the reaction CH2C(O)CHC(CH2)O* + O* → CH2C(O)CHC(CH)O* + OH* on Mo(111); optB88-vdW//rev-vdW-DF2 (remark: not checked against measurements); surface reaction energy ΔE, each adsorbate in its own cell: 0.64 eV
α-Al2O3(0001) (hydroxylated, bridging OH: 15.3 nm⁻²), band of the rock of CH3 bonded to N (mixed with the antisymmetric deformation of CH3 bonded to N; the highest in wavenumber of 3 such; one mode per cell) at the reacting site after the step O-H* + SiMe2(NMe2)2 → O-SiMe2(NMe2)* + HNMe2, slab model with a cell area of 1.4 nm²; r2SCAN+rVV10 (remark: such values missed their lab check in r2SCAN+rVV10; the product may have lower forms); harmonic frequency ω: 1293 cm^-1; harmonic wavenumber after deuteration (H → D): 1196 cm^-1
grain boundary diffusion of As along the Σ5 (210)[001] symmetric tilt grain boundary in fcc Cu; r2SCAN (remark: this method missed its lab check; may depend on the cell's width); Em of the substitutional As–Cu vacancy pair along [1-20]: 0.78 eV
reactant complex of the gas-phase abstraction Ru(cymene)(tmm) + CH3 → Ru(cyclo[C(C(CH3)2)CHCHC(CH3)CHCH])(tmm) + CH4, doublet; cymene: p-cymene, tmm: trimethylenemethane; PBE0-D3(BJ)//ωB97X-D3(BJ) (remark: not checked against measurements); ΔH_298 with respect to the isolated reactants: -4.4 kJ/mol
bare TiN(100), reaction [C4H7O]* + MoCl5 → Cl* + [C4H7O]MoCl4* at a full inhibitor layer of butanal (bound by butanal → C4H7O* + ½ H2; 5.6 per nm²), less one molecule per cell,, 1.78 nm² cell, gas at 10 Pa; transition-state theory on optB88-vdW//r2SCAN+rVV10 (remark: not checked against measurements; an upper limit; in the adsorbed product the ligand only bridges to the surface; its electronic state is in doubt; other bonds change too; the adsorbed precursor is ionized, so this holds only at about one per cell; with estimated vibrations); log10(r_net / s⁻¹) per site at 250 °C, competing reactions neglected: 4.1; log10(r_net / s⁻¹) per site at 400 °C, competing reactions neglected: 4.1; log10(r_net / s⁻¹) per site at 550 °C, competing reactions neglected: 3.3
interstitial H at the metastable form of the Σ5 (310)[001] symmetric tilt grain boundary in θ-CuAl2, most stable interstitial site, one solute atom per 0.91 nm²; r2SCAN (remark: not checked against measurements; a lower structure may exist); solute segregation energy from a bulk interstitial position in CuAl2 (negative for binding): -0.27 eV
Janus MoSSe (Se-Mo-S from bottom to top) on monolayer MoSe2 with AbA CaC stacking, atomic planes listed from the bottom, A/B/C for anions, layers strained to share one in-plane unit cell; HSE06 on r2SCAN+rVV10 geometries (remark: not checked against measurements); theoretical E_gap: 1.69 eV
non-crystalline In–Ga–Zn oxide with [In]:[Ga]:[Zn] = 1:3:6, O atom (neighbours Zn at 1.93 Å (which has 4 O), Zn at 1.95 Å (4 O), Zn at 2.01 Å (5 O), In at 2.45 Å (4 O); 3.71 Å from the defect) at an O vacancy holding one H (charge -1; as H on metal; the missing O was bonded to 1 In, 1 Ga and 2 Zn; nearest metals Ga at 1.9 Å, Zn at 2.0 Å, Zn at 2.3 Å, In at 2.9 Å and Zn at 3.5 Å); HSE06 ΔSCF on r2SCAN geometries (remark: not checked against measurements; a learned potential made the glass; it may ionize in a larger cell; metals trap two of the electrons, and in HSE06 such forms are almost never as stable as charge +1; without the cell's charged background, about 0.2 eV higher per unit of positive charge); EB(O 1s) − ⟨EB(O 1s, defect-free film)⟩: -1.16 eV
bare W(110), Cl atom (bonded to Mo, and to 3 W of the surface; one of 2 alike) of intact adsorbed MoCl5, coverage 0.88 per nm²; r2SCAN ΔSCF on r2SCAN+rVV10 geometries (remark: its lab check passed, but had no case like this; may be in another magnetic state; at best metastable, as a reacted form is lower); chlorine 2p3/2 electron binding energy below the Fermi level after calibration against a single experimental peak: 199.51 eV
beta-Ga2O3 (C2/m), Co on Ga's site, charge -1, spin 3/2, on the Ga site with 6 O at a mean 2.00 Å, about Cs symmetry, nucleus: O with 2 Ga at 1.80 to 1.89 Å and 1 Co at 2.05 Å, 2.05 Å from the atom with the most spin, mean of 2 alike; HSE06 (remark: the sign means little, as η is near 1); ¹⁷O quadrupole coupling constant: -4.41 MHz; electric field gradient asymmetry parameter: 0.92
oxidative addition reaction Ru(CO)4 + Si2H6 → Ru(SiH3)2(CO)4 in the gas phase; CCSD(T)//ωB97X-D3(BJ) (remark: the same calculation in ωB97M-V missed its lab check on activation energies; its basis overbinds saddles with such heavy atoms, so the barrier is probably too low); Δ‡H at 298 K (singlet PES, referenced to separated reactants): -12.4 kJ/mol
CaSi (calcium silicide) (Cmcm), Si self-interstitial; RPBE (remark: the same calculation in r2SCAN missed its lab check on diffusion in compounds; a lower path may exist); migration barrier along the c axis relative to the lowest metastable state on the path: 0.22 eV